According to HSE06 on r²SCAN geometries, an H atom (neighbours Zn at 1.61 Å (which has 3 O), In at 2.13 Å (4 O); nearest O at 2.50 and 2.81 Å) at an O vacancy with one H 2.6 Å away (charge 0; as H on metal; the missing O was bonded to 1 Ga and 3 Zn; the metals nearest to the vacant site are Ga at 2.0 Å, Zn at 2.3 Å, Zn at 2.6 Å, Zn at 2.8 Å and Zn at 3.3 Å) in reduced-density amorphous InGaZnO4 (ρ = 5.53 g cm⁻³) (remark: a learned potential made the glass; the structure isn't a minimum in HSE06; it may ionize in a larger cell; this form is never the stable one in HSE06) has a site-projected s spin magnetisation (PAW sphere) of 0.005 electrons.